Within rev-vdW-DF2, solid Ga2(CH2SiMe3)4(OSiMe3)2 (CH2SiMe3 has SMILES C[Si](C)(C)[CH2-]) (molecular crystal, space group P-1, Z = 2 in the primitive cell, hypothetical structure based on the In analogue) is found to have a mean Ga-O bond length of 1.996 Å, a mean Ga-C bond length of 1.980 Å, a shortest intermolecular H-H contact of 2.13 Å, a shortest intermolecular C-H contact of 2.84 Å and a shortest intermolecular Si-H contact of 3.36 Å.